{"compound": "La3NiIr2Zn3", "space_group": "P-62m", "method": "r²SCAN", "E_f [eV/atom]": -0.59}
{"compound": "K2CaCdSb2", "space_group": "P-4m2", "system": "Sn substituting for Sb, 1 in 8", "method": "HSE", "remark": "doubtful: a hybrid seldom loses a moment, so this one has probably kept a false state from its start", "calculated largest gap near E_F [eV]": 0.774, "calculated highest occupied to lowest unoccupied eigenvalue gap [eV]": 0.000, "total spin magnetic moment of the cell [μB]": 0.000, "largest single-site spin moment (m_max) [μB]": 0.000}
{"compound": "rhombohedral GaAl5N5P", "space_group": "No. 146", "method": "r2SCAN0", "calculated largest gap near E_F [eV]": 4.355, "calculated highest occupied to lowest unoccupied eigenvalue gap [eV]": 4.355}
{"compound": "bcc Fe", "system": "substitutional antimony dopant, 1 in every 32 substituted", "method": "r²SCAN", "DOS within ~0.4 eV of E_F [states/eV per atom]": 0.678, "spin polarization ratio near the Fermi energy [%]": -40.60, "total spin magnetic moment of the cell [μB]": 78.06, "largest single-site spin moment (m_max) [μB]": 2.646}
{"compound": "Pt2ZnAu", "space_group": "C2/c", "method": "r²SCAN", "DOS within ~0.4 eV of E_F [states/eV per atom]": 0.445, "polycrystalline shear modulus in the Voigt-Reuss-Hill approximation [GPa]": 31.67, "isotropic Young's modulus in the Voigt–Reuss–Hill (VRH) scheme [GPa]": 90.15, "enthalpy of mixing ΔH_mix from the Pmmn end members PtZn and PtAu [meV per atom]": -13.45, "Poisson's ratio (Hill)": 0.424, "polycrystalline longitudinal elastic wave velocity v_l [km/s]": 3.687}
{"compound": "orthorhombic NaNpCO5", "space_group": "No. 31", "system": "neutral oxygen vacancy (site 4 of 4), 32-atom host supercell, chemical potentials taken from the elemental phases", "method": "HSE", "remark": "doubtful: it includes the strain energy of another functional's geometry", "ΔE_f [eV]": 4.80}
{"compound": "trigonal YScCu2Ga2", "space_group": "No. 164", "system": "(11-20) face, 6.4 Å thick", "method": "r2SCAN+D3(BJ)-ATM", "work function [eV]": 4.17}
{"compound": "triclinic Na4TiO4", "space_group": "No. 2", "system": "neutral sodium vacancy (site 2 of 4), 36 atoms/cell", "method": "WC", "total spin magnetic moment of the cell [μB]": 1, "largest single-site spin moment (m_max) [μB]": 0.302}
{"compound": "monoclinic LaRhSi2", "space_group": "No. 11", "system": "(100) face, 8.8 Å thick", "method": "HSE", "calculated VBM–CBM gap [eV]": 0.00, "experiment": "bulk LaRhSi2 (oC16 (CeNiSi2 type), Cmcm): band gap 0 eV (a metal, no gap)"}
{"compound": "tetragonal Y5Al3C4", "space_group": "No. 127", "system": "silicon replacing carbon (next to 1 Al), 1 in every 16 substituted", "method": "GGA-PBEsol", "energy of substitution [eV]": 1.66}
{"compound": "trigonal Ga3AlPAs3", "space_group": "No. 156", "system": "neutral gallium vacancy (next to 3 As and 1 P), 32 atoms/cell", "method": "PBEsol+D3", "remark": "doubtful", "total spin magnetic moment of the cell [μB]": 1.041}
{"compound": "tetragonal Ba2AgZn4Ge3", "space_group": "No. 115", "system": "neutral zinc vacancy (site 1 of 3), 40 atoms/cell", "method": "HSE", "DOS within ~0.4 eV of E_F [states/eV per atom]": 0.311}
{"compound": "monoclinic KGaSe2", "space_group": "No. 15", "system": "(001) face, 16.1 Å thick", "method": "HISS", "remark": "doubtful: it includes the strain energy of another functional's geometry", "surface energy per unit area [J m-2]": 0.32}
{"compound": "ScAlN2", "space_group": "P3m1", "system": "(11-20) surface, 8.3 Å film", "method": "HSE", "calculated E_g (direct) [eV]": 3.298}
{"compound": "Pb6TeSe3Br4", "space_group": "P1", "method": "HSE", "remark": "doubtful: it includes the strain energy of another functional's geometry", "enthalpy of mixing ΔH_mix from the C2/m end members Pb3Te2Br2 and Pb3Se2Br2 [meV per atom]": 4.417}
{"compound": "monoclinic SnSi3C2Ge2", "space_group": "No. 6", "system": "neutral silicon vacancy (site 5 of 6), 32-atom host supercell, chemical potentials taken from the elemental phases", "method": "PET-MAD-S 1.6 (machine-learned potential)", "ΔE_f [eV]": 2.54}